{"compound": "Sn2Cu3Pd2Co", "space_group": "Pmmm, #47", "method": "DFT (r2SCAN)", "volume [Å^3/atom]": 14}
{"compound": "ZnAg6O8", "space_group": "Fm-3m, #225", "method": "GAM", "volume [Å^3/atom]": 17}
{"compound": "FeGa3Ba8Se4", "space_group": "Cm, #8", "method": "SevenNet-l3i5 (machine-learned potential)", "volume [Å^3/atom]": 39}
{"compound": "Cu3AgP4Se4", "space_group": "Pm", "method": "DFT (r2SCAN)", "volume [Å^3/atom]": 20}
{"compound": "MgCaP", "space_group": "I4/mmm, #139", "method": "r2SCAN+D4", "volume [Å^3/atom]": 21}
{"compound": "CdLiCsTe2", "space_group": "I-4m2, #119", "method": "MS-PBEl", "volume [Å^3/atom]": 36}
{"compound": "Si6Ge5C", "space_group": "P31m, #157", "method": "DFT (PBEsol)", "volume [Å^3/atom]": 19}
{"compound": "ordered W0.4Mo0.6S1.2Se0.8", "space_group": "Cm, #8", "method": "MACE-MPA-0+D3(BJ) (machine-learned potential)", "volume [Å^3/atom]": 19}